ScTiCu4GaAl (space group P4/mmm), neutral Ga_Al, simulation box of 32 atoms by HSE -> N(E) within ~0.4 eV of E_F 0.228 states/eV per atom
La2Pt3InSi4 (space group P-4m2) by GGA-PBEsol -> N(E) within ~0.4 eV of E_F 0.313 states/eV per atom
ZrAgZn2 (space group P4/mmm), Cu_Zn, 1 in every 16 substituted by OFR2 -> N(E) within ~0.4 eV of E_F 0.574 states/eV per atom
BaSi6 (space group Cmcm), Ga_Si (site 2 of 3), 1 in every 36 substituted by HSE -> N(E) within ~0.4 eV of E_F 0.228 states/eV per atom
Mo2Ir3B5 (space group Imm2) by HSE -> N(E) within ~0.4 eV of E_F 0.254 states/eV per atom
Ta3Cu2AuZn6 (space group Cmmm) by GGA-PBEsol -> N(E) within ~0.4 eV of E_F 0.363 states/eV per atom, arithmetic mean of the Voigt and Reuss shear moduli 63.10 GPa, modulus of elasticity (Hill average) 166.8 GPa, Γ-point frequency of the computational cell's topmost phonon branch 215.7 cm⁻¹, mixing energy relative to TaCuZn2 and TaAuZn2 in the P4/mmm structure 0.114 meV per atom, VRH Poisson's ratio 0.322
Ca2IrSn8 (space group P4/mmm), Y_Ca, 1 in every 8 substituted by HSE -> N(E) within ~0.4 eV of E_F 0.310 states/eV per atom
ZrCoNiZn (space group F-43m), neutral Co_Ni, simulation box of 32 atoms by HSE (remark: doubtful: the cells may be in different spin or electronic states, so their differences needn't come from the stated change) -> N(E) within ~0.4 eV of E_F 0.360 states/eV per atom, net μ_spin per cell 7.272 μ_B
Nb2GaC MAX phase (space group P63/mmc), As substituting for Ga, 1 in 8 by LDA -> N(E) within ~0.4 eV of E_F 0.443 states/eV per atom
BaFeCoP2 (space group I-4m2), neutral Fe_Co, simulation box of 25 atoms by HSE -> N(E) within ~0.4 eV of E_F 0.250 states/eV per atom
B20 PtAl (space group P213), Mn_Pt, with 6.25% manganese by AM05 -> N(E) within ~0.4 eV of E_F 0.246 states/eV per atom, spin polarisation of the electronic states near the Fermi level -40.59 %, net μ_spin per cell 3.69 μ_B, highest spin moment of any atom 3.169 μ_B
MgScNiCu (space group F-43m) by GGA-PBEsol -> N(E) within ~0.4 eV of E_F 0.656 states/eV per atom
BaIrNiAs2 (space group I-4m2), neutral v_Ni, simulation box of 25 atoms by r²SCAN -> N(E) within ~0.4 eV of E_F 0.757 states/eV per atom
BiSb3SeTe5 (space group Imm2) by r²SCAN -> N(E) within ~0.4 eV of E_F 0.556 states/eV per atom
Mo7CrN8 (space group P3m1), F_N (site 4 of 4), with 12.5% fluorine by LDA -> N(E) within ~0.4 eV of E_F 0.465 states/eV per atom
Y8Ni4AlGa3 (space group I4/mmm) by GGA-PBEsol -> N(E) within ~0.4 eV of E_F 0.639 states/eV per atom, mixing energy relative to Y2NiGa and Y2NiAl in the P4/mmm structure 1.329 meV per atom